Computed values

Calculations on the formation of the YCl$_{2}$⁺/NCO⁻ ion pair in electron collisions with free YCl$_{2}$(NCO) molecules with ωB97M-V//ωB97X-D3(BJ) (remark: not checked against measurements) yield a thermochemical threshold E$_{th}$(0 K) of 8.41 eV.
Calculations on Cu at the coincidence interface of Ru(0001) with N-terminated wurtzite AlN(000-1) (one solute atom per 0.76 nm², matched at 4:3 surface cells, rotated by 30°, AlN strained by 0.5% and 0.5%) with RPBE (remark: not checked against measurements; an idealized interface, with no sites tried inside the AlN) yield an E$_{seg}$ at the most favorable segregation site, relative to a substitutional site in bulk Ru (negative if bound) of -0.64 eV.